Computed values

monoclinic ordered Sn0.25Si0.75S2 (C2)
functional: DFT (PBE)
minimum first-shell distance around Si: 2.136 Å
maximum first-shell bond length around silicon: 2.170 Å

TiSiN2O (P21)
functional: r2SCAN meta-GGA
minimum first-shell distance around Si: 1.635 Å
maximum first-shell bond length around silicon: 1.734 Å

Ti2SiGe (C2/m)
functional: DFT (PBEsol)
minimum first-shell distance around Si: 2.592 Å
maximum first-shell bond length around silicon: 3.028 Å

monoclinic C1 Ge2 Si2 Sn1 (Cm)
functional: r2SCAN meta-GGA
minimum first-shell distance around Si: 1.893 Å
maximum first-shell bond length around silicon: 2.072 Å

monoclinic Ge1 O8 Si1 Sn2 (C2)
functional: DFT (PBEsol)
minimum first-shell distance around Si: 1.638 Å
maximum first-shell bond length around silicon: 1.639 Å

Ge2SiC (Cm)
functional: r2SCAN meta-GGA
minimum first-shell distance around Si: 1.929 Å
maximum first-shell bond length around silicon: 2.418 Å

monoclinic Co1 Ni2 Pd1 Si8 (Cm)
functional: r2SCAN meta-GGA
minimum first-shell distance around Si: 2.291 Å
maximum first-shell bond length around silicon: 2.942 Å

monoclinic ordered Ge0.2Si0.8C (Cm)
functional: DFT (PBE)
minimum first-shell distance around Si: 1.887 Å
maximum first-shell bond length around silicon: 1.911 Å

monoclinic C1 Ge1 Si2 (Cm)
functional: DFT (PBE)
minimum first-shell distance around Si: 1.895 Å
maximum first-shell bond length around silicon: 2.466 Å

monoclinic ordered Hf0.25Ti0.75Si (Pm)
functional: DFT (PBE)
minimum first-shell distance around Si: 2.412 Å
maximum first-shell bond length around silicon: 2.857 Å

CoPd3Si4 (Pm)
functional: DFT (PBEsol)
minimum first-shell distance around Si: 2.299 Å
maximum first-shell bond length around silicon: 2.853 Å

monoclinic Co1 Ge1 Ni1 Si1 (Pm)
functional: DFT (PBEsol)
minimum first-shell distance around Si: 2.237 Å
maximum first-shell bond length around silicon: 2.762 Å

monoclinic Ge2 Hf1 Si2 Ti1 (C2)
functional: DFT (PBEsol)
minimum first-shell distance around Si: 2.608 Å
maximum first-shell bond length around silicon: 3.321 Å

monoclinic ordered NiSi0.25Ge0.75 (Pm)
functional: DFT (PBE)
minimum first-shell distance around Si: 2.281 Å
maximum first-shell bond length around silicon: 2.456 Å

monoclinic Hf1 Si4 Ti2 Zr1 (Pm)
functional: DFT (PBEsol)
minimum first-shell distance around Si: 2.417 Å
maximum first-shell bond length around silicon: 2.850 Å

monoclinic ordered Sn0.5Si0.5O2 (P2_1/c)
functional: DFT (PBEsol)
minimum first-shell distance around Si: 1.743 Å
maximum first-shell bond length around silicon: 1.884 Å